Simulation summary

When ScBiSiO<sub>5</sub>(011) (P2<sub>1</sub>/c, monoclinic) is calculated with r2SCAN meta-GGA, the surface energy is 0.92 J/m². We ran r2SCAN meta-GGA on the (101) surface of LiTl11Pa4F32 (P1) and found that its surface energy is 0.14 J/m². We ran r2SCAN+rVV10 on the (010) surface of Zr3InN (Cmcm) and found that its surface energy is 1.98 J/m². We ran r2SCAN meta-GGA on a (111) slab of niobium tungsten nitride Nb<sub>35</sub>WN<sub>18</sub> (Cm, monoclinic) and found that its surface energy is 2.59 J/m². When NbSiAs(001) (P4/nmm, tetragonal) is calculated with DFT (PBEsol), the surface energy is 1.15 J/m². We ran r2SCAN+rVV10 on the (110) surface of PrRhTe (F-43m) and found that its surface energy is 1.07 J/m². When Ti<sub>3</sub>O<sub>3</sub>N(110) (Pm-3m, cubic) is calculated with r2SCAN+rVV10, the surface energy is 1.85 J/m². We ran r2SCAN meta-GGA on intermetallic HfCuAu(111) (P4/nmm, tetragonal) and found that its surface energy is 1.58 J/m². We ran r2SCAN meta-GGA on a (10-10) slab of beryllium tantalum nitride Be<sub>3</sub>TaN<sub>3</sub> (P6<sub>3</sub>/mmc, hexagonal) and found that its surface energy is 2.06 J/m². We ran DFT-LDA on a (112) slab of nickel aluminum phosphide Ni<sub>5</sub>AlP (P4/mmm, tetragonal) (NSP calculation) and found that its surface energy is 2.30 J/m². When the (150) surface of Ti2ZnN (Cmcm) is calculated with r2SCAN meta-GGA, the surface energy is 1.78 J/m². We ran r2SCAN+rVV10 on cubic RuTe<sub>2</sub>(100) and found that its surface energy is 1.14 J/m².